Relaxed structures from a DFT study of a neutral N atom on Si's site in Br-covered Si(001)-2×1

They can include metastable forms and reference structures, such as a clean host or a free molecule. Learned potentials proposed many of the starting structures, and made any amorphous part.

A slab (Br16H32NSi223, net moment 1 μB), relaxed in r2SCAN+rVV10 with the first 64 atoms held:
272
Lattice="15.3748 0 0 0 15.3748 0 0 0 32.5" pbc="T T F"
H 1.133 1.922 6
H 2.711 1.922 6
H 4.977 1.922 6
H 6.554 1.922 6
H 8.82 1.922 6
H 10.398 1.922 6
H 12.664 1.922 6
H 14.242 1.922 6
H 1.133 5.766 6
H 2.711 5.766 6
H 4.977 5.766 6
H 6.554 5.766 6
H 8.82 5.766 6
H 10.398 5.766 6
H 12.664 5.766 6
H 14.242 5.766 6
H 1.133 9.609 6
H 2.711 9.609 6
H 4.977 9.609 6
H 6.554 9.609 6
H 8.82 9.609 6
H 10.398 9.609 6
H 12.664 9.609 6
H 14.242 9.609 6
H 1.133 13.453 6
H 2.711 13.453 6
H 4.977 13.453 6
H 6.554 13.453 6
H 8.82 13.453 6
H 10.398 13.453 6
H 12.664 13.453 6
H 14.242 13.453 6
Si 0 1.922 6.968
Si 3.844 1.922 6.968
Si 7.687 1.922 6.968
Si 11.531 1.922 6.968
Si 0 5.766 6.968
Si 3.844 5.766 6.968
Si 7.687 5.766 6.968
Si 11.531 5.766 6.968
Si 0 9.609 6.968
Si 3.844 9.609 6.968
Si 7.687 9.609 6.968
Si 11.531 9.609 6.968
Si 0 13.453 6.968
Si 3.844 13.453 6.968
Si 7.687 13.453 6.968
Si 11.531 13.453 6.968
Si 0 0 8.327
Si 3.844 0 8.327
Si 7.687 0 8.327
Si 11.531 0 8.327
Si 0 3.844 8.327
Si 3.844 3.844 8.327
Si 7.687 3.844 8.327
Si 11.531 3.844 8.327
Si 0 7.687 8.327
Si 3.844 7.687 8.327
Si 7.687 7.687 8.327
Si 11.531 7.687 8.327
Si 0 11.531 8.327
Si 3.844 11.531 8.327
Si 7.687 11.531 8.327
Si 11.531 11.531 8.327
Si 1.922 0 9.692
Si 5.765 0 9.687
Si 9.609 0 9.682
Si 13.454 0 9.687
Si 1.922 3.845 9.683
Si 5.766 3.845 9.686
Si 9.609 3.844 9.68
Si 13.453 3.845 9.686
Si 1.922 7.687 9.683
Si 5.766 7.687 9.685
Si 9.609 7.687 9.679
Si 13.453 7.687 9.685
Si 1.922 11.53 9.683
Si 5.766 11.53 9.686
Si 9.609 11.531 9.68
Si 13.453 11.53 9.686
Si 1.922 1.93 11.048
Si 5.765 1.924 11.046
Si 9.609 1.924 11.037
Si 13.454 1.924 11.046
Si 1.922 5.766 11.04
Si 5.766 5.767 11.045
Si 9.609 5.766 11.034
Si 13.452 5.767 11.045
Si 1.922 9.608 11.04
Si 5.766 9.608 11.045
Si 9.609 9.609 11.034
Si 13.452 9.608 11.045
Si 1.922 13.445 11.048
Si 5.765 13.451 11.046
Si 9.609 13.451 11.037
Si 13.454 13.451 11.046
Si -0.001 1.932 12.409
Si 3.844 1.933 12.409
Si 7.692 1.925 12.398
Si 11.527 1.925 12.398
Si 0.002 5.768 12.401
Si 3.841 5.768 12.401
Si 7.695 5.767 12.397
Si 11.524 5.767 12.397
Si 0.002 9.607 12.401
Si 3.841 9.607 12.401
Si 7.695 9.607 12.397
Si 11.524 9.608 12.397
Si -0.001 13.442 12.409
Si 3.844 13.443 12.409
Si 7.692 13.45 12.398
Si 11.527 13.45 12.398
Si 0.008 0 13.752
Si 3.835 0 13.752
Si 7.696 0 13.75
Si 11.522 0 13.75
Si 7.696 3.847 13.757
Si 11.522 3.848 13.757
Si 3.849 3.859 13.774
Si 15.369 3.858 13.774
Si 0.003 7.687 13.762
Si 3.84 7.688 13.762
Si 7.7 7.687 13.757
Si 11.519 7.688 13.757
Si 3.849 11.517 13.774
Si 7.696 11.527 13.757
Si 11.522 11.528 13.757
Si 15.369 11.516 13.774
Si 1.922 0 15.127
Si 5.766 0 15.087
Si 9.609 0 15.124
Si 13.453 0 15.087
Si 9.609 3.843 15.129
Si 1.922 3.85 15.131
Si 5.786 3.871 15.124
Si 13.432 3.871 15.124
Si 1.922 7.687 15.129
Si 5.775 7.687 15.102
Si 9.609 7.687 15.138
Si 13.444 7.687 15.102
Si 1.922 11.525 15.131
Si 5.786 11.504 15.124
Si 9.609 11.532 15.129
Si 13.432 11.504 15.124
Si 5.766 1.924 16.435
Si 13.453 1.925 16.435
Si 5.766 13.45 16.435
Si 13.453 13.45 16.435
Si 1.922 1.924 16.489
Si 9.609 1.92 16.489
Si 1.922 5.77 16.496
Si 5.804 5.802 16.493
Si 9.61 5.76 16.497
Si 13.415 5.802 16.494
Si 1.921 9.605 16.496
Si 5.804 9.572 16.493
Si 9.609 9.615 16.497
Si 13.414 9.573 16.493
Si 1.922 13.45 16.489
Si 9.609 13.455 16.489
Si 3.872 1.925 17.816
Si 7.657 1.921 17.814
Si 11.562 1.921 17.814
Si 15.347 1.925 17.817
Si 3.877 5.771 17.825
Si 15.342 5.771 17.825
Si 3.876 9.603 17.825
Si 15.342 9.604 17.825
Si 3.872 13.45 17.816
Si 7.657 13.453 17.814
Si 11.562 13.453 17.814
Si 15.347 13.45 17.817
Si 7.719 5.813 17.897
Si 11.5 5.813 17.898
Si 7.718 9.562 17.898
Si 11.5 9.562 17.898
Si 3.882 0 19.166
Si 7.637 0 19.165
Si 11.582 0 19.165
Si 15.337 0 19.167
Si 3.886 3.846 19.175
Si 7.646 3.842 19.168
Si 11.572 3.842 19.168
Si 15.333 3.845 19.175
Si 3.919 7.688 19.178
Si 15.299 7.687 19.178
Si 3.886 11.529 19.175
Si 7.646 11.533 19.168
Si 11.573 11.533 19.168
Si 15.333 11.53 19.175
Si 7.911 7.687 19.359
Si 11.308 7.688 19.359
Si 1.922 0 20.44
Si 9.609 0 20.408
Si 1.922 3.845 20.444
Si 9.609 3.934 20.418
Si 1.922 7.687 20.446
N 9.609 7.688 20.418
Si 9.609 11.44 20.418
Si 1.922 11.53 20.444
Si 5.756 0 20.607
Si 13.463 0 20.607
Si 13.453 3.849 20.613
Si 5.765 3.85 20.612
Si 5.844 7.687 20.604
Si 13.374 7.687 20.604
Si 5.765 11.524 20.612
Si 13.454 11.526 20.613
Si 9.608 6.034 21.517
Si 9.609 9.34 21.516
Si 9.61 1.957 21.719
Si 9.609 13.417 21.719
Si 1.923 1.921 21.767
Si 1.921 5.766 21.773
Si 1.922 9.608 21.773
Si 1.923 13.454 21.767
Si 5.755 1.922 21.993
Si 13.463 1.921 21.995
Si 5.755 5.781 21.992
Si 13.463 5.781 21.992
Si 5.755 9.594 21.993
Si 13.463 9.594 21.992
Si 5.755 13.453 21.993
Si 13.463 13.454 21.995
Si 7.833 5.838 23.095
Si 11.385 5.837 23.095
Si 7.833 9.537 23.095
Si 11.385 9.537 23.095
Si 7.783 1.918 23.2
Si 11.435 1.917 23.201
Si 7.783 13.457 23.199
Si 11.435 13.457 23.201
Si 0.096 1.922 23.253
Si 3.75 1.922 23.255
Si 0.091 5.77 23.259
Si 3.752 5.769 23.259
Si 0.091 9.605 23.259
Si 3.752 9.606 23.259
Si 0.095 13.453 23.254
Si 3.75 13.453 23.255
Si 8.416 3.887 24.301
Si 10.8 3.887 24.301
Si 8.417 11.488 24.3
Si 10.801 11.488 24.301
Si 8.404 0 24.425
Si 10.812 0 24.426
Si 8.408 7.688 24.418
Si 10.812 7.687 24.416
Si 0.716 0 24.465
Si 3.131 0 24.468
Si 0.713 3.845 24.464
Si 3.13 3.844 24.464
Si 0.715 7.687 24.472
Si 3.129 7.687 24.47
Si 0.713 11.53 24.464
Si 3.129 11.53 24.465
Br 7.64 3.955 26.384
Br 11.574 3.958 26.385
Br 7.64 11.418 26.383
Br 11.574 11.418 26.386
Br 7.661 -0.001 26.518
Br 11.552 0 26.52
Br 7.639 7.687 26.495
Br 11.586 7.688 26.492
Br 3.858 0 26.568
Br 15.359 0 26.561
Br 3.847 3.839 26.566
Br 15.368 3.839 26.565
Br 3.853 7.688 26.568
Br 15.373 7.687 26.573
Br 3.847 11.536 26.567
Br 15.367 11.535 26.565

A slab (Br16H32NSi223, net moment 1 μB), relaxed in r2SCAN+rVV10 with the first 64 atoms held:
272
Lattice="15.3748 0 0 0 15.3748 0 0 0 32.5" pbc="T T F"
H 1.133 1.922 6
H 2.711 1.922 6
H 4.977 1.922 6
H 6.554 1.922 6
H 8.82 1.922 6
H 10.398 1.922 6
H 12.664 1.922 6
H 14.242 1.922 6
H 1.133 5.766 6
H 2.711 5.766 6
H 4.977 5.766 6
H 6.554 5.766 6
H 8.82 5.766 6
H 10.398 5.766 6
H 12.664 5.766 6
H 14.242 5.766 6
H 1.133 9.609 6
H 2.711 9.609 6
H 4.977 9.609 6
H 6.554 9.609 6
H 8.82 9.609 6
H 10.398 9.609 6
H 12.664 9.609 6
H 14.242 9.609 6
H 1.133 13.453 6
H 2.711 13.453 6
H 4.977 13.453 6
H 6.554 13.453 6
H 8.82 13.453 6
H 10.398 13.453 6
H 12.664 13.453 6
H 14.242 13.453 6
Si 0 1.922 6.968
Si 3.844 1.922 6.968
Si 7.687 1.922 6.968
Si 11.531 1.922 6.968
Si 0 5.766 6.968
Si 3.844 5.766 6.968
Si 7.687 5.766 6.968
Si 11.531 5.766 6.968
Si 0 9.609 6.968
Si 3.844 9.609 6.968
Si 7.687 9.609 6.968
Si 11.531 9.609 6.968
Si 0 13.453 6.968
Si 3.844 13.453 6.968
Si 7.687 13.453 6.968
Si 11.531 13.453 6.968
Si 0 0 8.327
Si 3.844 0 8.327
Si 7.687 0 8.327
Si 11.531 0 8.327
Si 0 3.844 8.327
Si 3.844 3.844 8.327
Si 7.687 3.844 8.327
Si 11.531 3.844 8.327
Si 0 7.687 8.327
Si 3.844 7.687 8.327
Si 7.687 7.687 8.327
Si 11.531 7.687 8.327
Si 0 11.531 8.327
Si 3.844 11.531 8.327
Si 7.687 11.531 8.327
Si 11.531 11.531 8.327
Si 5.764 -0.001 9.686
Si 13.455 -0.001 9.686
Si 1.922 3.847 9.683
Si 5.765 3.845 9.686
Si 9.609 3.845 9.68
Si 13.453 3.845 9.686
Si 1.922 7.689 9.683
Si 5.765 7.689 9.686
Si 9.609 7.688 9.679
Si 13.453 7.689 9.686
Si 1.922 11.53 9.682
Si 5.765 11.531 9.686
Si 9.609 11.531 9.68
Si 13.453 11.531 9.686
Si 1.922 15.369 9.692
Si 9.609 15.373 9.682
Si 1.922 1.926 11.04
Si 5.762 1.923 11.043
Si 9.609 1.922 11.033
Si 13.456 1.923 11.043
Si 1.922 5.77 11.043
Si 5.765 5.768 11.046
Si 9.609 5.767 11.034
Si 13.454 5.768 11.046
Si 1.922 9.611 11.042
Si 5.766 9.61 11.046
Si 9.609 9.61 11.034
Si 13.453 9.61 11.046
Si 9.609 13.449 11.038
Si 5.763 13.451 11.046
Si 13.455 13.451 11.046
Si 1.922 13.439 11.053
Si 0.005 1.929 12.404
Si 3.839 1.929 12.404
Si 7.691 1.921 12.392
Si 11.528 1.921 12.392
Si 0.003 5.773 12.405
Si 3.841 5.773 12.405
Si 7.693 5.768 12.396
Si 11.525 5.769 12.396
Si 0.003 9.611 12.403
Si 3.841 9.611 12.403
Si 7.694 9.609 12.398
Si 11.524 9.61 12.398
Si 3.846 13.438 12.415
Si 7.69 13.449 12.398
Si 11.528 13.45 12.398
Si 15.373 13.438 12.415
Si 7.696 -0.001 13.749
Si 11.523 0 13.749
Si 7.693 3.843 13.747
Si 11.525 3.843 13.747
Si 0.011 -0.001 13.751
Si 3.833 0 13.751
Si 0.005 3.855 13.766
Si 3.839 3.855 13.766
Si 0.003 7.696 13.767
Si 3.84 7.696 13.767
Si 7.699 7.689 13.756
Si 11.519 7.69 13.756
Si 3.853 11.514 13.787
Si 7.695 11.528 13.759
Si 11.524 11.529 13.759
Si 15.365 11.513 13.787
Si 1.922 0.004 15.13
Si 9.609 -0.001 15.123
Si 9.609 3.833 15.112
Si 1.922 3.858 15.14
Si 5.775 3.858 15.103
Si 13.443 3.858 15.103
Si 1.922 7.699 15.137
Si 5.777 7.695 15.106
Si 9.609 7.687 15.135
Si 13.442 7.695 15.106
Si 1.922 11.529 15.141
Si 5.794 11.498 15.14
Si 9.609 11.539 15.126
Si 13.424 11.498 15.14
Si 5.763 15.373 15.083
Si 13.455 15.373 15.083
Si 5.761 1.922 16.429
Si 13.458 1.922 16.429
Si 5.766 13.454 16.438
Si 13.452 13.454 16.438
Si 1.922 1.929 16.493
Si 9.609 1.919 16.486
Si 9.609 5.746 16.475
Si 1.922 5.785 16.507
Si 5.781 5.786 16.46
Si 13.438 5.786 16.46
Si 1.922 9.613 16.511
Si 5.824 9.569 16.524
Si 9.609 9.623 16.49
Si 13.394 9.569 16.524
Si 1.922 13.458 16.496
Si 9.609 13.457 16.494
Si 3.873 1.932 17.82
Si 7.652 1.914 17.806
Si 11.567 1.914 17.806
Si 15.345 1.932 17.82
Si 3.881 5.786 17.83
Si 7.689 5.778 17.838
Si 11.529 5.778 17.838
Si 15.337 5.786 17.83
Si 3.884 9.615 17.838
Si 15.335 9.615 17.838
Si 3.874 13.46 17.823
Si 7.655 13.455 17.819
Si 11.563 13.455 17.819
Si 15.344 13.461 17.823
Si 7.756 9.554 17.931
Si 11.462 9.553 17.931
Si 3.886 0.01 19.176
Si 7.638 0.005 19.173
Si 11.581 0.005 19.173
Si 15.333 0.01 19.175
Si 7.64 3.836 19.152
Si 11.578 3.836 19.152
Si 3.886 3.857 19.174
Si 15.332 3.857 19.174
Si 3.949 7.703 19.193
Si 15.269 7.703 19.193
Si 3.893 11.545 19.187
Si 7.652 11.546 19.19
Si 11.567 11.546 19.19
Si 15.326 11.545 19.187
Si 7.994 7.602 19.319
Si 11.225 7.602 19.319
N 9.609 7.304 20.149
Si 1.922 0.01 20.442
Si 9.609 0.071 20.421
Si 1.922 3.855 20.443
Si 9.609 3.911 20.398
Si 1.922 7.693 20.443
Si 1.922 11.54 20.446
Si 9.609 11.647 20.447
Si 5.761 0.016 20.62
Si 13.458 0.017 20.62
Si 5.767 3.867 20.608
Si 13.452 3.868 20.608
Si 5.911 7.707 20.615
Si 13.308 7.707 20.615
Si 5.771 11.555 20.632
Si 13.447 11.555 20.632
Si 9.609 6.018 21.436
Si 9.609 1.997 21.732
Si 1.922 1.932 21.769
Si 1.922 5.775 21.774
Si 1.922 9.614 21.768
Si 9.609 9.807 21.82
Si 1.922 13.464 21.769
Si 9.609 13.556 21.789
Si 5.753 1.947 21.996
Si 13.465 1.947 21.996
Si 5.756 5.8 21.99
Si 13.462 5.8 21.99
Si 5.777 9.63 22.012
Si 13.441 9.63 22.012
Si 5.769 13.481 22.026
Si 13.45 13.481 22.026
Si 7.844 5.911 23.057
Si 11.374 5.911 23.057
Si 7.778 1.978 23.204
Si 11.44 1.978 23.204
Si 0.09 9.616 23.249
Si 3.753 9.616 23.248
Si 0.096 1.937 23.257
Si 3.748 1.937 23.257
Si 0.09 5.783 23.259
Si 3.754 5.783 23.259
Si 7.775 9.698 23.26
Si 11.443 9.698 23.26
Si 0.097 13.468 23.258
Si 3.747 13.468 23.258
Si 7.783 13.526 23.273
Si 11.435 13.526 23.273
Si 8.418 3.962 24.276
Si 10.801 3.962 24.275
Si 8.409 7.761 24.406
Si 10.81 7.761 24.406
Si 0.715 0.014 24.468
Si 3.129 0.014 24.468
Si 8.402 0.092 24.465
Si 10.816 0.092 24.465
Si 0.714 3.86 24.466
Si 3.13 3.86 24.466
Si 0.715 7.702 24.468
Si 3.129 7.702 24.468
Si 0.714 11.538 24.458
Si 3.13 11.538 24.458
Si 8.406 11.606 24.488
Si 10.813 11.605 24.487
Br 7.638 4.078 26.353
Br 11.582 4.079 26.352
Br 7.652 7.767 26.492
Br 11.567 7.768 26.492
Br 3.862 0 26.565
Br 15.356 0 26.564
Br 7.669 0.161 26.56
Br 11.55 0.162 26.56
Br 3.849 3.842 26.568
Br 15.369 3.842 26.568
Br 3.853 7.691 26.567
Br 15.364 7.691 26.567
Br 3.86 11.528 26.555
Br 15.36 11.528 26.556
Br 7.665 11.654 26.586
Br 11.556 11.654 26.585

A slab (Br16H32NSi223, net moment 1 μB), relaxed in r2SCAN+rVV10 with the first 64 atoms held:
272
Lattice="15.3748 0 0 0 15.3748 0 0 0 32.5" pbc="T T F"
H 1.133 1.922 6
H 2.711 1.922 6
H 4.977 1.922 6
H 6.554 1.922 6
H 8.82 1.922 6
H 10.398 1.922 6
H 12.664 1.922 6
H 14.242 1.922 6
H 1.133 5.766 6
H 2.711 5.766 6
H 4.977 5.766 6
H 6.554 5.766 6
H 8.82 5.766 6
H 10.398 5.766 6
H 12.664 5.766 6
H 14.242 5.766 6
H 1.133 9.609 6
H 2.711 9.609 6
H 4.977 9.609 6
H 6.554 9.609 6
H 8.82 9.609 6
H 10.398 9.609 6
H 12.664 9.609 6
H 14.242 9.609 6
H 1.133 13.453 6
H 2.711 13.453 6
H 4.977 13.453 6
H 6.554 13.453 6
H 8.82 13.453 6
H 10.398 13.453 6
H 12.664 13.453 6
H 14.242 13.453 6
Si 0 1.922 6.968
Si 3.844 1.922 6.968
Si 7.687 1.922 6.968
Si 11.531 1.922 6.968
Si 0 5.766 6.968
Si 3.844 5.766 6.968
Si 7.687 5.766 6.968
Si 11.531 5.766 6.968
Si 0 9.609 6.968
Si 3.844 9.609 6.968
Si 7.687 9.609 6.968
Si 11.531 9.609 6.968
Si 0 13.453 6.968
Si 3.844 13.453 6.968
Si 7.687 13.453 6.968
Si 11.531 13.453 6.968
Si 0 0 8.327
Si 3.844 0 8.327
Si 7.687 0 8.327
Si 11.531 0 8.327
Si 0 3.844 8.327
Si 3.844 3.844 8.327
Si 7.687 3.844 8.327
Si 11.531 3.844 8.327
Si 0 7.687 8.327
Si 3.844 7.687 8.327
Si 7.687 7.687 8.327
Si 11.531 7.687 8.327
Si 0 11.531 8.327
Si 3.844 11.531 8.327
Si 7.687 11.531 8.327
Si 11.531 11.531 8.327
Si 1.926 0.009 9.686
Si 5.765 0.002 9.685
Si 9.61 0.002 9.679
Si 13.449 0.007 9.691
Si 1.924 3.845 9.682
Si 5.766 3.845 9.685
Si 9.609 3.845 9.679
Si 13.451 3.845 9.687
Si 1.924 7.686 9.682
Si 5.766 7.686 9.685
Si 9.609 7.686 9.678
Si 13.451 7.686 9.687
Si 1.926 11.522 9.686
Si 5.765 11.529 9.685
Si 9.61 11.529 9.679
Si 13.449 11.524 9.691
Si 5.766 1.925 11.045
Si 9.609 1.925 11.034
Si 1.927 5.766 11.038
Si 5.769 5.766 11.045
Si 9.607 5.766 11.033
Si 13.448 5.766 11.048
Si 5.766 9.606 11.045
Si 9.609 9.606 11.034
Si 1.921 13.453 11.029
Si 5.764 13.453 11.039
Si 9.609 13.453 11.028
Si 13.451 13.453 11.041
Si 1.935 1.935 11.051
Si 13.441 1.933 11.059
Si 1.935 9.596 11.051
Si 13.441 9.598 11.059
Si 0.006 1.928 12.396
Si 3.859 1.948 12.425
Si 7.693 1.923 12.393
Si 11.506 1.943 12.42
Si 0.006 5.765 12.391
Si 3.846 5.766 12.403
Si 7.695 5.765 12.398
Si 11.516 5.766 12.402
Si 0.006 9.603 12.396
Si 3.858 9.584 12.425
Si 7.693 9.608 12.393
Si 11.505 9.588 12.42
Si 0.005 13.453 12.39
Si 3.837 13.453 12.389
Si 7.694 13.453 12.386
Si 11.522 13.453 12.391
Si 0.008 0.001 13.745
Si 3.834 0.002 13.746
Si 11.516 0.002 13.747
Si 0.008 11.529 13.745
Si 3.834 11.53 13.746
Si 7.697 11.532 13.742
Si 11.516 11.53 13.747
Si 7.697 15.373 13.742
Si 0.009 3.85 13.753
Si 7.698 3.841 13.753
Si 3.875 3.881 13.802
Si 11.486 3.875 13.794
Si 0.009 7.681 13.752
Si 3.875 7.651 13.802
Si 7.698 7.689 13.753
Si 11.486 7.656 13.794
Si 1.921 0.002 15.12
Si 5.766 -0.001 15.075
Si 9.605 0 15.122
Si 13.449 0.002 15.079
Si 1.929 3.851 15.126
Si 13.445 3.851 15.085
Si 1.928 7.681 15.126
Si 13.445 7.68 15.085
Si 1.921 11.529 15.12
Si 5.766 11.532 15.075
Si 9.605 11.531 15.122
Si 13.449 11.529 15.079
Si 5.828 3.899 15.163
Si 9.554 3.891 15.194
Si 5.828 7.632 15.163
Si 9.554 7.641 15.193
Si 5.769 1.923 16.416
Si 13.447 1.925 16.425
Si 13.405 5.765 16.433
Si 5.77 9.608 16.416
Si 13.447 9.606 16.424
Si 5.763 13.453 16.42
Si 13.449 13.453 16.422
Si 1.922 1.925 16.483
Si 9.601 1.925 16.481
Si 1.96 5.766 16.488
Si 1.922 9.607 16.483
Si 9.601 9.606 16.481
Si 1.919 13.453 16.481
Si 9.604 13.453 16.484
Si 6.029 5.765 16.634
Si 9.357 5.766 16.66
Si 3.878 1.929 17.803
Si 11.556 1.929 17.809
Si 15.341 1.925 17.805
Si 7.651 2.019 17.795
Si 3.962 5.765 17.809
N 7.649 5.766 17.803
Si 11.468 5.765 17.808
Si 15.339 5.766 17.801
Si 7.651 9.512 17.795
Si 3.878 9.602 17.803
Si 11.556 9.601 17.808
Si 15.341 9.606 17.805
Si 3.872 13.453 17.804
Si 7.65 13.453 17.802
Si 11.559 13.453 17.808
Si 15.341 13.453 17.805
Si 7.64 4.112 18.954
Si 7.641 7.42 18.954
Si 7.636 0.047 19.14
Si 7.635 11.484 19.14
Si 3.887 0.004 19.155
Si 11.575 0.003 19.16
Si 15.327 0.002 19.157
Si 15.325 3.849 19.157
Si 3.884 3.853 19.158
Si 11.573 3.854 19.164
Si 3.884 7.678 19.158
Si 11.573 7.677 19.164
Si 15.325 7.683 19.157
Si 3.887 11.526 19.155
Si 11.574 11.527 19.16
Si 15.327 11.529 19.157
Si 9.553 3.907 20.332
Si 9.553 7.624 20.332
Si 1.92 0.004 20.417
Si 9.595 0.01 20.402
Si 1.916 3.849 20.418
Si 1.916 7.682 20.418
Si 1.92 11.527 20.417
Si 9.595 11.521 20.402
Si 5.814 3.908 20.514
Si 5.814 7.623 20.514
Si 5.77 0.01 20.589
Si 13.454 0.002 20.605
Si 13.454 3.85 20.605
Si 13.454 7.681 20.605
Si 5.77 11.521 20.589
Si 13.454 11.529 20.605
Si 1.914 1.928 21.739
Si 9.556 1.965 21.674
Si 1.914 5.766 21.747
Si 9.605 5.765 21.733
Si 1.914 9.603 21.74
Si 9.557 9.565 21.675
Si 1.922 13.453 21.736
Si 9.592 13.453 21.719
Si 5.792 1.965 21.928
Si 5.792 9.566 21.928
Si 13.45 1.927 21.99
Si 5.759 5.766 21.977
Si 13.456 5.765 22.002
Si 13.451 9.604 21.99
Si 5.77 13.453 21.972
Si 13.462 13.453 21.994
Si 0.093 1.925 23.238
Si 3.768 1.946 23.188
Si 7.774 1.935 23.209
Si 11.399 1.948 23.168
Si 0.096 5.766 23.245
Si 3.746 5.766 23.223
Si 7.775 5.766 23.218
Si 11.429 5.765 23.22
Si 0.093 9.606 23.238
Si 3.768 9.585 23.189
Si 7.774 9.596 23.209
Si 11.4 9.583 23.168
Si 0.108 13.453 23.239
Si 3.758 13.453 23.208
Si 7.776 13.453 23.218
Si 11.426 13.453 23.196
Si 0.742 0.006 24.437
Si 3.161 0.014 24.405
Si 8.397 0.006 24.412
Si 10.804 0.012 24.379
Si 0.723 3.843 24.448
Si 3.136 3.843 24.431
Si 8.395 3.848 24.431
Si 10.804 3.846 24.422
Si 0.723 7.688 24.448
Si 3.136 7.688 24.431
Si 8.396 7.683 24.431
Si 10.805 7.685 24.422
Si 0.742 11.525 24.438
Si 3.161 11.517 24.405
Si 8.397 11.525 24.412
Si 10.804 11.519 24.38
Br 0.046 0 26.547
Br 3.911 0.009 26.496
Br 7.703 0.01 26.521
Br 11.593 0.027 26.456
Br 0.004 3.842 26.549
Br 3.878 3.839 26.524
Br 7.671 3.844 26.53
Br 11.561 3.839 26.51
Br 0.005 7.688 26.55
Br 3.878 7.692 26.524
Br 7.674 7.685 26.531
Br 11.563 7.692 26.509
Br 0.045 11.53 26.547
Br 3.911 11.522 26.496
Br 7.702 11.518 26.521
Br 11.591 11.504 26.458
